Calculated properties

## W₂C (space group P3̄1m), substitutional Pd on the W site, chemical potentials bounded by the elemental phases or spontaneous vacancy formation, competing compounds not considered
DFT-r2SCAN results
remark: not checked against measurements
solution energy of Pd under W-rich conditions, relative to bulk Pd: 1.08 eV
solution energy of Pd under C-rich conditions, relative to bulk Pd: 1.04 eV

## amorphous In-Ga-O with In:Ga = 2:1, O atom (bonded to 1 In and 2 Ga; 3.96 Å from the defect) at interstitial H (charge +1; as a hydroxyl; nearest metals Ga at 2.4 Å, In at 2.6 Å, Ga at 2.7 Å, In at 2.7 Å and Ga at 2.8 Å)
DFT-r2SCAN results
remark: such values missed their lab check; a learned potential made the glass
nuclear quadrupole coupling constant C_Q of ¹⁷O: 5.80 MHz
electric-field-gradient (EFG) asymmetry η: 0.55

## 4H-SiC, vacancy–C defect pair (V(Si)–C(Si)), hk configuration on Si sites, total magnetic moment 3 μ_B for q = -1 and 2 μ_B for q = -2
DFT-HSE06 results
remark: the spin is unsure; such values missed their lab check
photoluminescence linewidth at 0 K for recombination of a conduction-band electron with the defect in charge state -1: 0.34 eV
emission linewidth at 0 K for hole capture by the -2 charge state: 0.38 eV

## β-Si3N4 (space group P63/m), Hf on Si's site next to Mg on Si's site, charge -1, spin 1/2, about Cs symmetry, nucleus: N with 3 Si at 1.75 to 1.77 Å, 2.86 Å from the atom with the most spin, mean of 2 alike
DFT-HSE06 results
smallest-magnitude principal value of the ¹⁴N hyperfine tensor: 2.26 MHz
¹⁴N A-tensor eigenvalue of intermediate magnitude: 2.28 MHz
A(¹⁴N) principal value (largest in magnitude): 15.8 MHz
core contribution to A_iso(¹⁴N): -4.36 MHz

## theta-Al₂O₃ (space group C2/m), N–Ga defect pair (N(O)–Ga(Al)), charge 0, spin 1/2, on the Al site with 4 O at a mean 1.77 Å and the O site with 3 Al at a mean 1.79 Å, about C1 symmetry, nucleus: Al with 3 O at 1.75 to 1.79 Å and 1 N at 1.82 Å, 1.82 Å from the atom with the most spin
DFT-HSE06 results
²⁷Al quadrupolar coupling constant: 5.03 MHz
EFG asymmetry (Vxx − Vyy)/Vzz: 0.38
spin density integrated over the atom's Voronoi cell: 0.005 electrons
Ns↑ − Ns↓ in the atom's PAW sphere: -0.004 electrons
PAW-sphere p spin population of the atom: -0.004 electrons
d-orbital spin population in the atom's PAW sphere: 0.004 electrons

## a-HfO₂-coated a-SiO₂, O atom (bonded to 1 Si at 1.62 Å and 1 Hf at 1.98 Å with an angle of 130°; 2.4 Å from the defect's centre; 1.5 Å into the amorphous SiO2 from the interface) at interstitial H (charge -1; 1.5 Å into the amorphous SiO2 from the interface) in a stack
HSE06 ΔSCF results
remark: atoms' shifts narrowly missed their lab check; one small model of the interface; includes this model's interface dipole
ΔEB(O 1s) referenced to the average line position inside the a-HfO₂ layer without the defect: -0.36 eV

## alpha-quartz GeO₂ (space group P3₁21), substitutional Cd on the Ge site
DFT-r2SCAN results
number of unpaired spins in charge state +4: 0.0
number of unpaired spins in charge state +3: 1
number of unpaired spins in charge state +2: 0.0
number of unpaired spins in charge state 0: 0.0
number of unpaired spins in charge state -1: 1
number of unpaired spins in charge state -2: 0.0

## transition state of the gas-phase protolysis Pt(MeCp)(CH3)3 + HBr → Pt(MeCp)(CH3)2Br + CH4, step 2 of 2 along the singlet reaction coordinate
ωB97X-D3(BJ) results
r(Pt–C) of the scissile bond: 2.60 Å
Pt-C MBO (bond broken on reaction): 0.32
r(H–Br) of the scissile bond: 2.50 Å
H-Br MBO (bond broken on reaction): 0.10
Pt–Br distance (bond formed in the reaction): 3.40 Å
Mayer bond order of the Pt–Br bond formed in the reaction: 0.26

## bond scission in Ir(CH₂CHCH₂)₃* to give Ir(CH₂CHCH₂)₂* and CH₂CHCH₂* on Ir(111) with a pre-existing NH adlayer of density 3.7 nm⁻², in-plane cell area 1.61 nm²
optB88-vdW//rev-vdW-DF2 results
remark: the same calculation in rev-vdW-DF2 missed its lab check on clean surfaces' barriers; counts from the reactant's rearranged layer; the top may be too high, as its layer is in a higher form than the reactant's; the search may have missed a lower arrangement of the layer; DFT didn't follow the whole path; the saddle is mainly another motion than the bond's breaking; it binds differently on the clean surface; the clean surface's value is doubtful
change in transition-state energy from the clean surface, with both energies relative to the gas: 1.18 eV

## a free-standing (0001) film of 10 cation layers cut from wurtzite (P63mc) ZnO, 2×2 cell, with 2 × (OH⁻ added on the positive face and H⁺ added on the negative face) per 36 Å² cell
r2SCAN+rVV10 results
remark: not checked against measurements
bulk-normalized polar displacement at the slab center (component along the bulk polarization): 103 %
magnitude of the lateral cation–anion polar displacement at the film's mid-thickness: 0.000 Å
out-of-plane cation displacement relative to the anions at the slab centre (towards the positive face): 0.641 Å

## cation–anion codoped Pca2₁ HfO₂ (La on 6.25% of cation sites, H on 3.12% of anion sites), fully relaxed at zero stress, one Hf₃₀La₂O₆₂H₂ special quasirandom structure, uniform switching path that exchanges the polar and spacer layers
r2SCAN+rVV10 results
remark: not checked against measurements
polarization switching barrier: 93.1 meV per formula unit
E_reversed − E_initial (dopants fixed in place): 36.1 meV per formula unit
spontaneous polarisation along c, taken as half the switched charge: 50.3 μC/cm²

## CH₃CH₂CH₃* → CH₃CH₂CH₂* + H* on D0₂₃-ZrAl₃(110), Al-terminated
rev-vdW-DF2 results
transition-state C–H bond length for the bond being broken: 1.57 Å
TS imaginary mode frequency with a frozen slab (absolute value): 1193 cm^-1
total net Bader charge of the adsorbed species in the TS geometry: -0.91 e
zero-point energy correction to the forward activation energy: -0.17 eV